Calculated properties

At the DFT (r2SCAN) level, Y2AgKF8 [Pmmm] shows a nearest-neighbour Y–F distance of 2.29 Å, a nearest-neighbour Ag–F distance of 2.56 Å and a nearest-neighbour K–F distance of 2.60 Å.
At the DFT (r2SCAN) level, Zn2YLaGe2 [P63/mmc] shows a nearest-neighbour Zn–Ge distance of 2.52 Å, a nearest-neighbour Y–Zn distance of 2.92 Å and a nearest-neighbour La–Ge distance of 3.16 Å.
At the DFT (r2SCAN) level, RhK3O4 [P-1] shows a nearest-neighbour Rh–O distance of 1.83 Å and a nearest-neighbour K–O distance of 2.57 Å.
At the DFT (r2SCAN) level, InZnTi6 [Pm-3] shows a shortest Ti–Ti bond length of 2.52 Å, a nearest-neighbour Ti–Zn distance of 2.87 Å and a nearest-neighbour Ti–In distance of 2.89 Å.
According to r2SCAN+rVV10, Y2EuTe4 [P2/m] has a nearest-neighbour Y–Te distance of 3.03 Å and a nearest-neighbour Eu–Te distance of 3.19 Å.
According to DFT (r2SCAN), PdRb3F5 [P4/mbm] has a nearest-neighbour Pd–F distance of 1.96 Å and a nearest-neighbour Rb–F distance of 2.74 Å.
At the r2SCAN+rVV10 level, AlPt2Ba2 [R-3m] shows a nearest-neighbour Pt–Al distance of 2.59 Å and a nearest-neighbour Ba–Pt distance of 3.23 Å.
According to r2SCAN+rVV10, ordered TlI0.25Cl0.75 [Cmmm] has a nearest-neighbour Tl–Cl distance of 3.13 Å and a nearest-neighbour Tl–I distance of 3.39 Å.
According to DFT (r2SCAN), TiTlKO3 [C2/c] has a nearest-neighbour Ti–O distance of 1.79 Å, a nearest-neighbour K–O distance of 2.63 Å and a nearest-neighbour Tl–O distance of 2.76 Å.
At the r2SCAN+rVV10 level, K4Na2BiP [P-6m2] shows a nearest-neighbour Na–Bi distance of 3.15 Å, a nearest-neighbour Na–P distance of 3.15 Å, a shortest K–K bond length of 3.29 Å and a nearest-neighbour K–P distance of 3.43 Å.
At the r2SCAN+rVV10 level, Pd3NiSb12 [R-3] shows a nearest-neighbour Ni–Sb distance of 2.58 Å and a nearest-neighbour Pd–Sb distance of 2.67 Å.
At the DFT (r2SCAN) level, SnIn12Mg3 [P4/mmm] shows a shortest In–In bond length of 3.24 Å, a nearest-neighbour In–Sn distance of 3.24 Å and a nearest-neighbour Mg–In distance of 3.24 Å.
According to DFT (r2SCAN), NiIr2Ge3 [R-3c] has a nearest-neighbour Ir–Ge distance of 2.47 Å and a nearest-neighbour Ni–Ge distance of 2.50 Å.
According to r2SCAN+rVV10, C15H16N2 [P-1] has a nearest-neighbour H–N distance of 1.03 Å, a nearest-neighbour C–H distance of 1.08 Å, a nearest-neighbour C–N distance of 1.29 Å and a shortest C–C bond length of 1.39 Å.
At the r2SCAN+rVV10 level, Tl2NaF3 [Immm] shows a nearest-neighbour Na–F distance of 2.26 Å and a nearest-neighbour Tl–F distance of 2.56 Å.
At the DFT (r2SCAN) level, Zn2Ni2Sr [Fddd] shows a nearest-neighbour Ni–Zn distance of 2.37 Å and a nearest-neighbour Sr–Ni distance of 3.06 Å.
According to r2SCAN+rVV10, Mg3Fr2S4 [Ibam] has a nearest-neighbour Mg–S distance of 2.43 Å and a nearest-neighbour Fr–S distance of 3.64 Å.
According to DFT (r2SCAN), AuPt4Fe [P4/mmm] has a nearest-neighbour Fe–Pt distance of 2.65 Å, a shortest Au–Au bond length of 2.76 Å and a shortest Pt–Pt bond length of 2.76 Å.
According to DFT (r2SCAN), CuCo3Pd2Se8 [R3m] has a nearest-neighbour Co–Se distance of 2.36 Å, a nearest-neighbour Cu–Se distance of 2.39 Å and a nearest-neighbour Pd–Se distance of 2.43 Å.
At the r2SCAN+rVV10 level, FrPu2Cl7 [Cmmm] shows a nearest-neighbour Pu–Cl distance of 2.72 Å and a nearest-neighbour Fr–Cl distance of 3.72 Å.
At the r2SCAN+rVV10 level, Ca3PtSb2 [Pnma] shows a nearest-neighbour Pt–Sb distance of 2.73 Å and a nearest-neighbour Ca–Pt distance of 2.99 Å.
According to DFT (r2SCAN), LaMg3Si2 [C2/m] has a nearest-neighbour Mg–Si distance of 2.59 Å and a nearest-neighbour La–Si distance of 3.20 Å.
At the DFT (r2SCAN) level, La2RhCu3As4 [P-4m2] shows a nearest-neighbour Cu–As distance of 2.42 Å, a nearest-neighbour Rh–As distance of 2.52 Å and a nearest-neighbour La–Rh distance of 3.24 Å.
According to DFT (r2SCAN), MoNb5Ta2 [I4/mmm] has a nearest-neighbour Nb–Mo distance of 2.82 Å, a shortest Nb–Nb bond length of 2.82 Å and a nearest-neighbour Ta–Nb distance of 2.86 Å.
According to DFT (r2SCAN), K2ZrP2O8 [P-3] has a nearest-neighbour P–O distance of 1.51 Å, a nearest-neighbour Zr–O distance of 2.08 Å and a nearest-neighbour K–O distance of 2.62 Å.
At the DFT (r2SCAN) level, TiLa4N5 [I4] shows a nearest-neighbour Ti–N distance of 1.84 Å and a nearest-neighbour La–N distance of 2.45 Å.
According to DFT (r2SCAN), In4Mg6Ca [P-6m2] has a nearest-neighbour Mg–In distance of 2.88 Å and a nearest-neighbour Ca–In distance of 3.63 Å.
At the DFT (r2SCAN) level, ZnCoMg2 [Imm2] shows a nearest-neighbour Co–Zn distance of 2.47 Å and a nearest-neighbour Mg–Co distance of 2.72 Å.
At the DFT (r2SCAN) level, BiGdLi4O6 [C2] shows a nearest-neighbour Li–O distance of 2.03 Å, a nearest-neighbour Bi–O distance of 2.11 Å and a nearest-neighbour Gd–O distance of 2.29 Å.
According to r2SCAN+rVV10, SnCaSrCl6 [P42nm] has a nearest-neighbour Ca–Cl distance of 2.73 Å, a nearest-neighbour Sn–Cl distance of 2.82 Å and a nearest-neighbour Sr–Cl distance of 2.86 Å.
At the r2SCAN+rVV10 level, C12H11IN2S [Cc] shows a nearest-neighbour C–H distance of 1.08 Å, a nearest-neighbour C–N distance of 1.33 Å, a shortest C–C bond length of 1.35 Å, a nearest-neighbour C–S distance of 1.71 Å and a nearest-neighbour H–I distance of 2.85 Å.
According to DFT (r2SCAN), Sr3CuGe2 [Pnma] has a nearest-neighbour Cu–Ge distance of 2.54 Å and a nearest-neighbour Sr–Cu distance of 3.11 Å.